With PBEsol on HSE06 geometries, we obtain for yttrium replacing zirconium adjacent to lanthanum replacing zirconium (Y$_\text{Zr}$–La$_\text{Zr}$) in monoclinic zirconium(IV) oxide (charge -1, spin 1/2, about C1 symmetry, nucleus: Zr with 7 O at 2.02 to 2.37 Å, 2.08 Å from the atom with the most spin) (remark: this charge is never the stable one) an e²qQ/h (⁹¹Zr) of -45.4 MHz and a site spin magnetisation (Voronoi-cell integration) of -0.011 electrons.
With HSE06 ΔSCF on r²SCAN geometries, we obtain for an In atom (with a share of the trapped electrons; neighbours O at 2.10, 2.13, 2.22 and 2.27 Å; nearest metal Zn at 2.84 Å; 2.43 Å from the defect) at an O vacancy holding one H (charge -1; as H on metal; the missing O was bonded to 1 In and 2 Zn; nearest metals Zn at 1.9 Å, Zn at 2.0 Å, In at 2.4 Å, In at 2.7 Å and Zn at 2.8 Å) in a-In–Ga–Zn–O with cation ratio In:Ga:Zn = 5:1:6 (remark: not checked against measurements; a learned potential made the glass; metals trap two of the electrons, and in HSE06 such forms are almost never as stable as charge +1; without the cell's charged background, about 0.2 eV higher per unit of positive charge) a ΔE$_B$(In 3d) with respect to the pristine-film In average of -0.08 eV.
With HSE06 (partly with r²SCAN force constants) + T-matrix and Boltzmann transport, we obtain for interstitial Au in β-Si3N4 in P63/m (charge +1, no free-carrier scattering, 1e20 defects/cm³, 300 K, relaxation-time approximation) (remark: the same calculation in r2SCAN missed its lab check on dopants that give free carriers; the defect's scattering is probably a little low; this method makes the pure crystal's conductivity far too high) a 50% accumulation frequency of the lattice thermal conductivity of 6.6 THz and a phonon MFP Λ at κ$_{cum}$/κ$_L$ = 50% of 100 nm.
With r²SCAN+rVV10//rev-vdW-DF2, we obtain for the sublimation 1/2 Mg2(C9H21Si2)4(s) → MgC18H42Si4(g) (C9H21Si2 has SMILES C[Si](C)(C)C=C[CH-][Si](C)(C)C) (molecular crystal, P21, Z = 2 (primitive cell)) (remark: the same calculation in rev-vdW-DF2 missed its lab check on differences between like compounds) a static-lattice sublimation energy of 154.7 kJ/mol and an enthalpy of sublimation at 298 K, estimated as the static sublimation energy minus 2RT of 149.8 kJ/mol.
Calculations on an O atom (bonded to 4 In; 3.99 Å from the defect) at interstitial H (charge -1; as a hydroxyl; nearest metals In at 2.6 Å, In at 2.7 Å, In at 2.8 Å, In at 2.8 Å and In at 2.9 Å) in amorphous In$_2$O$_3$ with HSE06 on r²SCAN geometries (remark: such values missed their lab check; a learned potential made the glass; metals trap two of the electrons, and in HSE06 such forms are almost never as stable as charge +1; includes a lasting rearrangement of the glass) yield a ¹⁷O C_Q of -1.69 MHz.
With HSE, we obtain for Ga on Al's site next to Mg on Al's site in θ-Al2O3 in C2/m (charge 0, spin 1/2, on the Al site with 4 O at a mean 1.77 Å and the Al site with 6 O at a mean 1.93 Å, about C1 symmetry, nucleus: Mg with 6 O at 1.96 to 2.13 Å, part of the defect, 2.13 Å from the atom with the most spin) (remark: HSE06, which gave the structure, may spread the hole too far; the isotropic part lacks core polarization) a ²⁵Mg isotropic hyperfine coupling constant of 1.78 MHz and a ²⁵Mg axial hyperfine parameter b (A∥ = a + 2b) of -0.26 MHz.
Calculations on the substitutional-interstitial Ag-B pair (Ag on the Cu site) in copper in Fm$\bar{3}$m (108-site cell, d$_{pair}$ = 4.07 Å, 1 host neighbor in common, CN(B–Cu) = 6) with r²SCAN yield a minimum B-Cu distance of 1.93 Å.
With rev-vdW-DF2, we obtain for H2 adsorbed on Al-terminated Al3Ti(110) precovered with 11.4 Cl per nm² (1.4 nm² cell) (remark: the surface itself rearranges; an adsorbed state may be short-lived; the layer has a lower arrangement that the search missed; may include a further rebuilding of the surface) a total net Bader charge summed over the adsorbate atoms of 0.00 e, an adsorbate-induced work function change of 0.01 eV and a largest harmonic frequency of the adsorbed species of 4283 cm^-1.
With LAK on r²SCAN geometries, we obtain for a Ga atom (bonded to 5 O at 1.87 to 2.02 Å) in amorphous Ga$_2$O$_3$ (defect-free, melt-quenched sample 7) (remark: such values missed their lab check; a learned potential made the glass) a quadrupole interaction constant C_Q of the ⁷¹Ga nucleus of -11.1 MHz.
With HSE, we obtain for an O-vacancy–2F complex near the interface of an orthorhombic HfO$_2$(100) layer on amorphous SiO$_2$ (at a depth of 0.3 Å in orthorhombic HfO$_2$, measured from interface 1) (remark: one site in one model) a spin-only total magnetic moment of the supercell, charge state +1 of 1 Bohr magnetons and a highest Hirshfeld atomic spin density, on O, q = +1 of 0.65 Bohr magnetons.
Calculations on a vacant silicon site adjacent to phosphorus replacing silicon (Va$_\text{Si}$–P$_\text{Si}$) in low quartz (silicon(IV) oxide) (net magnetization 2 μB (q = +1), 1 μB (q = 0)) with HSE yield a generalized coordinate change ΔQ, charge states +1/0 of 8.23 amu^½ Å and a largest atomic displacement between the +1 and 0 charge states of 1.20 Å.
With r²SCAN-D4//ωB97X-D3(BJ), we obtain for the gas-phase ligand exchange RhF6 + Zn(C2H5)2 → Rh(C2H5)F5 + Zn(C2H5)F (remark: not checked against measurements) an enthalpy of TS 2 of 2 at 298 K relative to the separated reactants, quartet surface of -275.7 kJ/mol.
With r²SCAN, we obtain for an In atom (neighbours O at 2.08, 2.11, 2.27, 2.28, 2.28 and 2.39 Å; nearest metal Zn at 3.12 Å; 3.11 Å from the defect) at interstitial H (charge +1; as a hydroxyl; nearest metals Zn at 2.5 Å, In at 2.6 Å, In at 2.6 Å, In at 2.7 Å and In at 3.1 Å) in amorphous In-Zn oxide (In:Zn = 1:1) (remark: not checked against measurements; a learned potential made the glass; includes a lasting rearrangement of the glass; without the cell's charged background, about 0.2 eV higher per unit of positive charge; with the core hole its sign may differ) an initial-state contribution to the In 1s binding energy shift from the average over In atoms in the defect-free film of 0.33 eV and a change in the atom's initial-state In 1s binding energy on introducing the defect of 0.86 eV.
Calculations on one Kr atom in a-HfAl$_2$O$_5$ (most stable location in one simulation box, center-to-nearest-atom distance in undisturbed glass: 2.19 Å, shortest contact: Kr···O 2.75 Å) with r²SCAN+rVV10 (remark: not checked against measurements; a learned potential made the glass) yield a solution energy E$_{sol}$ (gas-phase reference, negative = bound) of 1.62 eV and a zero-point energy correction to the solution energy of 0.02 eV.
Calculations on zirconium replacing aluminum adjacent to magnesium replacing aluminum (Zr$_\text{Al}$–Mg$_\text{Al}$) in wurtzite aluminium nitride (charge -1, spin 1/2, about Cs symmetry, nucleus: Al with 4 N at 1.84 to 1.90 Å, 3.25 Å from the atom with the most spin, mean of 2 alike) with r²SCAN on HSE06 geometries (remark: the isotropic part lacks core polarization) yield an isotropic component of the aluminum-27 hyperfine interaction of 16.1 MHz and a ²⁷Al anisotropic hyperfine constant b (A∥ = a + 2b) of 1.27 MHz.
Calculations on randomly placed Pt atoms on Ni sites in NiAl in Pm-3m (25.0 per 100 lattice sites, or 50% of the Ni sites) with GGA-PBEsol yield a mass per unit volume of 9.75 g/cm³ and a relative volume difference from the pristine crystal with the same number of sites (uncertain by 0.5 percentage points or more) of 12.3 %.